DFT results

crystal  symmetry  case  functional  result
Sc3SnO  Pm-3m, No. 221  partner: Mg(0001), face: (1 1 1)  r²SCAN  W_adh with Mg(0001) (DFT, r²SCAN) 1.69 J/m2; adhesion-to-cohesion ratio for contact with magnesium (0001) at the r²SCAN level 1.383
Sc4ZrO  C2/m  partner: Mg(0001)  r²SCAN  W_adh with Mg(0001) (DFT, r²SCAN) 1.60 J/m2; adhesion-to-cohesion ratio for contact with magnesium (0001) at the r²SCAN level 1.307; r2SCAN interface energy with Mg(0001) 0.26 J/m2
AcCu2Al5  Immm, No. 71  -  r²SCAN  W_adh with Mg(0001) (DFT, r²SCAN) 1.38 J/m2; adhesion-to-cohesion ratio for contact with magnesium (0001) at the r²SCAN level 1.132
MgNbRu2  P4/mmm, No. 123  -  r²SCAN  W_adh with Mg(0001) (DFT, r²SCAN) 2.36 J/m2
Y5Al2Bi2  Cmce, No. 64  partner: Mg(0001), face: (0 0 1)  r²SCAN  W_adh with Mg(0001) (DFT, r²SCAN) 1.10 J/m2; adhesion-to-cohesion ratio for contact with magnesium (0001) at the r²SCAN level 0.898; r2SCAN interface energy with Mg(0001) 0.54 J/m2
Sc6Sn2O  P-3m1, No. 164  -  r²SCAN  W_adh with Mg(0001) (DFT, r²SCAN) 1.55 J/m2; adhesion-to-cohesion ratio for contact with magnesium (0001) at the r²SCAN level 1.271
CrB-type ScGa  -  partner: Mg(0001), face: (1 1 1)  r²SCAN  W_adh with Mg(0001) (DFT, r²SCAN) 1.56 J/m2; adhesion-to-cohesion ratio for contact with magnesium (0001) at the r²SCAN level 1.28; r2SCAN interface energy with Mg(0001) 0.30 J/m2